Computed values

## atomic N adsorbed on Hf/N-terminated HfN(100)
rev-vdW-DF2 results
remark: the program warned about an electronic state
Bader charge on the adsorbate (net): -1.38 e
work function shift on adsorption at 1 adsorbate per 1.03 nm²: 0.57 eV
harmonic ν_max of the adsorbate: 615 cm^-1

## SrAg4Sb2 (space group No. 166), after r2SCAN structural relaxation
r²SCAN + Boltzmann transport with a constant mean free path results
remark: not checked against measurements
orbital MR (B ⊥ I, Bλ = 100 T nm, three-axis average): 1.5 %
orbital MR (B ⊥ I, Bλ = 1000 T nm, three-axis average): 64 %
relative resistivity change from orbital motion in a longitudinal magnetic field, averaged over three axes at Bℓ = 100 T nm: 0.54 %
relative resistivity change from orbital motion in a longitudinal magnetic field, averaged over three axes at Bℓ = 1000 T nm: 17 %

## 2H-molybdenum disulfide, Ni_Mo center
G0W0 from r²SCAN + r²SCAN+rVV10 relaxation energies results
remark: less sure for a partly filled d or f shell; a charge may not be stable; a doubtful quasiparticle; not converged with the cell's size; not checked against measurements
(1+/0) donor level above the valence band: -0.02 eV

## wurtzite Ga0.75Sc0.25N with Gd on 2.08% of the cation sites, stress-free, one quasi-random Ga35Sc12GdN48 cell, lowest unconstrained path found for polarization reversal in 48 formula units
LDA results
remark: not checked against measurements
transition-state energy for polarization switching, relative to the initial polar state: 92.9 meV per formula unit

## monoclinic hafnium oxide, W_Hf center, charge 0, spin 1, about C1 symmetry, nucleus: Hf with 7 O at 2.04 to 2.25 Å, 3.4 Å from the atom with the most spin
r²SCAN on HSE06 geometries results
remark: hardly checked against measurements for such a metal; the isotropic part lacks core polarization
¹⁷⁷Hf isotropic hyperfine parameter a_iso: 6.03 MHz
dipolar ¹⁷⁷Hf hyperfine coupling constant T (A∥ = a_iso + 2T): 0.20 MHz

## AlN(0001) slab with a mixed top termination of 75% Al–NH2 and 25% Al–NH3, Cl atom (bonded to Al; accepting an H bond from N; one of 3 alike) of intact adsorbed AlCl3, at a coverage of 1.00/nm²
r²SCAN ΔSCF on r²SCAN+rVV10 geometries results
remark: not checked against measurements; the slab has an unscreened polarization field
Cl 2p3/2 binding energy minus that of Cl bonded to Al in gaseous AlCl3: -5.08 eV
initial-state term of ΔEB(Cl 2p3/2) relative to Cl attached to Al in AlCl3 gas: -3.69 eV
Cl 2p3/2 final-state shift (screening part only) vs. Al-bonded Cl in AlCl3(g): -1.39 eV

## AlN:In (50 cat%), layered hexagonal structure with the layers fixed flat, zero external stress, random alloy modelled by one Al24In24N48 SQS
HSE06 on r²SCAN+rVV10 geometries results
remark: not checked against measurements
ΔE relative to wurtzite: 345.1 meV per formula unit

## reaction Co(cyclo[C(CHCH3)CHCHCHCH])(EtCp)* → Co(EtCp)* + cyclo[C(CHCH3)CHCHCHCH]* on Al/Co-terminated CoAl(110)
RPBE//rev-vdW-DF2 results
remark: this method puts whole depositions too far uphill
reaction energy for separately adsorbed reactants and products: -1.84 eV